crystal & symmetry & case & theory & remark & result \\
\hline
HfO₂/SiO₂/(001) Si heterostructure & - & O atom (bonded to 2 Si at 1.65 to 1.66 Å with an angle of 145°; 1.7 Å from the defect's centre; 0.1 Å into the Si from the Si/SiO2 interface at the channel's upper face) at a Si dangling bond (backed by two Si and one O) (charge 0; spin moment 1 μB; 0.6 Å into the Si from the Si/SiO2 interface at the channel's upper face) in a stack & r²SCAN ΔSCF on HSE06 geometries & atoms' shifts narrowly missed their lab check; one small model of the interface; the mean of any spin-split line & core-level O 1s binding-energy shift (relative to the same atom without the defect) -0.12 eV \\
(111) surface of germanium with every outermost atom terminated by a single hydrogen atom & - & etch step (*Ge)3GeH + I(g) → (*Ge)3Ge• + HI(g) (I• taking H), A_cell = 1.25 nm² & rev-vdW-DF2//r²SCAN+rVV10 & r2SCAN+rVV10 missed its lab check on barriers; a barrierless path may exist; a lower path may exist; no saddle was found; semilocal DFT tends to lower or remove radicals' barriers & activation barrier (from the adsorbed state) 0.42 eV \\
fifth transition state in the aqueous cleavage of the Ge-O bond of Ge(OH)3-OSiH3 (a cluster model of SiGe's oxide) by oxalic acid & - & 3 further explicit waters, etchant at 1 mol/L, associative path; at this point: H transfer & ωB97M-V/SMD//B3LYP-D4 & - & Ge-O Wiberg bond order (bond to the leaving group) 0.47; intrinsic atomic orbital charge on the central Ge 1.70 e; intrinsic atomic orbital charge on the leaving O -0.88 e \\
the reaction CH3OH* → CH3* + OH* on Mo(110) precovered with 4.5 N(CH3)2 per nm² & - & 1.12 nm² cell & harmonic transition-state theory on r²SCAN+rVV10//rev-vdW-DF2 & the same calculation in rev-vdW-DF2 missed its lab check on clean surfaces' barriers; the layer rearranges into a higher form than its reference, and a lower one may exist; only an estimate, as no saddle converged & log10 of the forward rate constant in s⁻¹ (200 °C) 6.8; log10 of the forward rate constant in s⁻¹ (300 °C) 7.9; log10 of the forward rate constant in s⁻¹ (400 °C) 8.7; log10 of the backward rate constant in s⁻¹ (300 °C, per site at unit coverages) -8.2; log10 of the reaction probability per collision from the gas (300 °C, if the layer doesn't block it) -4.8 \\
hydroxylated α-Al₂O₃(0001) with 15.3 bridging OH per nm² & - & reaction O-H* + AlHMe2 → O-AlMe2* + H2 (first ligand exchange), A_cell = 1.37 nm² & rev-vdW-DF2//r²SCAN+rVV10 & r2SCAN+rVV10 missed its lab check on barriers; a higher saddle may lie on the way; other bonds change too & activation barrier (from the adsorbed state) 0.39 eV; transition-state energy (relative to the separated reactants) -1.32 eV; reverse barrier (from the adsorbed products) 0.70 eV \\
HCOOH* → HCOO* + H* on ethylbenzene-precovered Ru(10-15) (1.8 molecules/nm²) & - & 1.69 nm² cell, PhEt: ethylbenzene & r²SCAN+rVV10//rev-vdW-DF2 & the same calculation in rev-vdW-DF2 missed its lab check on clean surfaces' barriers & reverse activation barrier from the separately adsorbed products 2.22 eV \\
Si & Fd-3m & interstitial Al at the 90° Shockley partial, Burgers vector 1/6⟨112⟩, line along ⟨110⟩, glide plane (111), core structure: glide set, with the single-period reconstruction, one defect per 15.4 Å of line & r2SCAN & - & distance from Al to its nearest atom (in the bulk, charge +1) 2.48 Å; Löwdin charge of Al (in the bulk, charge +1) 0.24 e \\
baddeleyite-type hafnia & - & pair made of a Si-on-Hf substitution and a Nb-on-Hf substitution (Si_{Hf}–Nb_{Hf}), charge -2, spin 1/2, about C1 symmetry, nucleus: O with 1 Si at 1.70 Å and 2 Hf at 2.11 to 2.15 Å, 4.55 Å from the atom with the most spin & HSE06 & may be spin-contaminated & net p spin on the atom (in its PAW sphere) -0.032 electrons \\
Mg-doped polar orthorhombic (Pca2_1) ZrO₂ with Mg on 3.12% of cation sites, compensating vacancies on 1.56% and uncompensated vacancies on 1.56% of the O sites & - & 0 GPa, one Zr₃₁MgO₆₂ quasirandom supercell, spatially uniform +P to −P switching, tetragonal pathway & r²SCAN+rVV10 & this method missed its lab check; real films switch at far lower fields & intrinsic coercive field from the path's steepest slope (forward) 8.6 MV/cm; intrinsic coercive field from the path's steepest slope (backward) 6.9 MV/cm \\
amorphous oxide of Ga and Zn in the atomic ratio 5:1 & - & Ga atom (bonded to 4 O; 3.21 Å from the defect) at an O vacancy holding one H (charge -1; as H on metal; the missing O was bonded to 3 Ga; nearest metals Ga at 1.5 Å, Ga at 1.5 Å, Ga at 1.8 Å, Ga at 3.3 Å and Ga at 3.5 Å) & r2SCAN & such values missed their lab check; a learned potential made the glass; metals trap two of the electrons & quadrupole coupling C_Q of ⁷¹Ga 13.1 MHz; field-gradient asymmetry η 0.44 \\
interstitial O near the interface of HfO2 on Si(001) & - & 0.6 Å into the Si from interface 2, the lower (001) face of Si against HfO2, bonded to 2 Si at charge +2, bonded to 2 Si at charge 0, Fermi level at the VBM of Si, against O2 molecules & HSE06 & one site in one model; not checked against measurements & formation energy (charge +2) -4.65 eV; formation energy (charge +1) -3.58 eV; formation energy (charge 0) -3.91 eV \\
Cl₂/monolayer WSe₂, freestanding & - & 0.66 intact molecules per nm² & rev-vdW-DF2//r²SCAN+rVV10 & not checked against measurements & adsorption energy (negative if bound) -0.31 eV \\
beta-silicon nitride & P6₃/m, hexagonal & pair made of a Mg-on-Si substitution and a C-on-Si substitution (Mg_{Si}–C_{Si}), most stable geometry for each charge state & r2SCAN & not checked against measurements & relaxation volume (charge -2, Fermi level at the valence band top) 5.4 Å³; relaxation volume (charge -2, Fermi level at the conduction band bottom) 0.8 Å³; slope of the formation energy with tensile biaxial strain in the (001) plane (charge -2, Fermi level at the valence band top) -182 meV/%; slope of the formation energy with tensile strain under uniaxial stress along [100] (charge -2, Fermi level at the valence band top, minimum over orientations) -155 meV/%; slope of the formation energy with tensile strain under uniaxial stress along [100] (charge -2, Fermi level at the valence band top, maximum over orientations) 70 meV/% \\
dried a-SiO₂ slab with a free OH coverage of 1.4 nm⁻² and strained Si exposed at the surface & - & O atom (bonded to C and Si, and to Si of the surface) of intact adsorbed Si(OEt)4, adsorption density 0.69 nm⁻² & HSE06 ΔSCF on r²SCAN+rVV10 geometries & not checked against measurements; one small patch, and a learned potential made the glass; the surface is metastable, as it has a lower form; at best metastable, as a reacted form is lower & core-level O 1s binding-energy shift (relative to O bonded to C and Si in gaseous Si(OEt)4) 2.32 eV \\
Ir & Fm-3m & solute W on the (111) surface, unreconstructed, with the B step (close-packed, with a triangular microfacet), on the vicinal (332) surface with terraces 12.5 Å wide, one W per 8.1 Å of step, with W in place of a step-edge Ir atom & PBEsol & - & magnetic moment of W 0.0 μB \\
the reaction Al(C2H5)(EtCp)* → Al(EtCp)* + C2H5* on Al/Ru-terminated RuAl(110) & - & - & harmonic transition-state theory on rev-vdW-DF2 & this method missed its lab check on barriers & log10 of the backward rate constant in s⁻¹ (300 °C, per site at unit coverages) 7.7 \\
zinc telluride & - & pair made of a P-on-Te substitution and a Cl-on-Te substitution (P_{Te}–Cl_{Te}), charge 0, Cs symmetry, local vibrational mode: the 2nd highest of 9 & PBEsol at r²SCAN's lattice & - & harmonic wavenumber (64-site cell, one k-point) 335 cm-1 \\
4H-SiC & P63mc & C on Si's site next to Mg on Si's site, 4H polytype, charge -1, spin 1/2, on the quasi-cubic site of Si and the quasi-cubic site of Si, about C1 symmetry, nucleus: Si with 4 C at 1.86 to 1.93 Å, 1.93 Å from the atom with the most spin, mean of 2 alike & HSE06 & the isotropic part lacks core polarization & principal ²⁹Si hyperfine value (smallest in size) 27.2 MHz; principal ²⁹Si hyperfine value (middle in size) 28.0 MHz; principal ²⁹Si hyperfine value (largest in size) 29.7 MHz \\
Ti(0001) with its terrace covered by 3.4 F per nm² & - & etch step *TiF + *F → TiF2(g) (the Ti is an adatom, and takes F from the terrace), 1.19 nm² slab cell & rev-vdW-DF2//r²SCAN+rVV10 & not checked against measurements; its electronic state is in doubt; r2SCAN+rVV10's magnetism here may be an artefact; the open-shell product is less sure & reaction energy (to the separated products) 4.40 eV; desorption energy of the gaseous product 4.21 eV; desorption energy of the gaseous product (from its lowest adsorbed form found) 4.34 eV \\
the gas-phase protolysis SiHCl3 + PH3 → PH2SiHCl2 + HCl & - & - & transition-state theory with Eckart tunneling on ωB97M-V//ωB97X-D3(BJ) & this method missed its lab check on rates & log10 of the rate constant in cm³ molecule⁻¹ s⁻¹ (100 °C, high-pressure limit) -37.2; log10 of the rate constant in cm³ molecule⁻¹ s⁻¹ (200 °C, high-pressure limit) -32.1; log10 of the rate constant in cm³ molecule⁻¹ s⁻¹ (300 °C, high-pressure limit) -28.8; log10 of the rate constant in cm³ molecule⁻¹ s⁻¹ (400 °C, high-pressure limit) -26.3 \\
InGaZnO₄ (amorphous, quench rate = 270 K/ps) & - & Ga atom (with a share of the trapped electrons; neighbours O at 1.85 and 1.87 Å; H at 1.68 Å; nearest metal In at 2.62 Å; 1.59 Å from the defect) at an O vacancy with one H 2.7 Å away (charge -1; as H on metal; the missing O was bonded to 1 In, 1 Ga and 1 Zn; the metals nearest to the vacant site are In at 1.3 Å, Ga at 1.6 Å, Zn at 2.7 Å, In at 3.1 Å and Ga at 3.4 Å) & r2SCAN & not checked against measurements; a learned potential made the glass; metals trap two of the electrons, and in HSE06 such forms are almost never as stable as charge +1; without the cell's charged background, about 0.2 eV higher per unit of positive charge; with the core hole its sign may differ & initial-state Ga 1s binding-energy shift (relative to its element's mean in the defect-free film) 0.40 eV; initial-state Ga 1s binding-energy shift (relative to the same atom without the defect) 0.56 eV \\
HZO & Pc, monoclinic & pair made of a W-on-Hf substitution and a F-on-O substitution (W_{Hf}–F_{O}), polar orthorhombic phase, Hf and Zr in alternate (001) planes, charge 0, spin 3/2, on the O site with 2 Hf and 1 Zr at a mean 2.11 Å, about C1 symmetry, nucleus: F with 1 W at 2.20 Å, 1 Zr at 2.28 Å, 1 Hf at 2.32 Å and 1 O at 2.52 Å, part of the defect, 2.2 Å from the atom with the most spin & HSE06 & in a test radical the isotropic part was over 25% off the all-electron value & isotropic ¹⁹F hyperfine coupling a 12.0 MHz; axial ¹⁹F hyperfine coupling b (A∥ = a + 2b) 8.62 MHz \\
Si₂N₂O layer on the (001) surface of silicon & - & N atom (bonded to 3 Si at 1.69 to 1.78 Å; 4.3 Å from the defect's centre; 1.7 Å into the amorphous Si2N2O from the interface) at an N vacancy (charge +1; 0.7 Å into the amorphous Si2N2O from the interface) in a stack & HSE06 & one small model of the interface; atoms move off their sites & intrinsic-atomic-orbital (IAO) charge of N (ground state) -1.13 e \\
one additional Br atom incorporated in an amorphous WSi₂ matrix & - & in one cell, at the highest saddle of the easiest endless path, with nearby atoms Si 2.40, W 2.48, Si 2.50, Si 2.57, Si 2.72 Å away, without zero-point energy & PBEsol on rescaled r²SCAN geometries & not checked against measurements; a site's energy may be too low, if the glass itself settled; a most stable site has a host atom moved to another place, and a lower one may have been missed; for H in metallic glasses such barriers are mostly above the measured ones; a learned potential made the glass & activation energy of diffusion 3.91 eV \\